Q: What does AM05 give for delta′-niobium nitride?
A: The density of states within about 0.4 eV of the Fermi energy is 0.222 states/eV per atom.

Task: estimate the DFT-PBEsol result for TiNi (Immm).
Answer: density of states within about 0.4 eV of the Fermi energy 1.082 states/eV per atom

Task: estimate the DFT-PBEsol result for a neutral Pd vacancy in CaPdAlSi2 (I-4m2) (45-atom cell).
Answer: density of states within about 0.4 eV of the Fermi energy 0.222 states/eV per atom

Q: What does optB86b-vdW give for Sc5BiTe4 (Immm)?
A: The density of states within about 0.4 eV of the Fermi energy is 0.764 states/eV per atom.

Task: estimate the DFT-HSE06 result for neutral antisite Co on the In sublattice (Co_In) in CoNiInSb (No. 51) (32-atom cell).
Answer: density of states within about 0.4 eV of the Fermi energy 0.340 states/eV per atom, spin polarisation in the vicinity of the Fermi level 1.10 %, net spin magnetic moment per cell 12.98 Bohr magnetons and maximum local spin moment 2.106 Bohr magnetons

Q: What does DFT-r2SCAN give for a neutral Ag vacancy in NbAu4Ag (P4/mmm) (24-atom cell)?
A: The density of states within about 0.4 eV of the Fermi energy is 0.473 states/eV per atom.

Q: What does SOGGA give for MgAg2Al2 (No. 2)?
A: The density of states within about 0.4 eV of the Fermi energy is 0.273 states/eV per atom.

Q: What does SOGGA11 give for Nb6FeSn2 (No. 157)?
A: The density of states within about 0.4 eV of the Fermi energy is 0.801 states/eV per atom.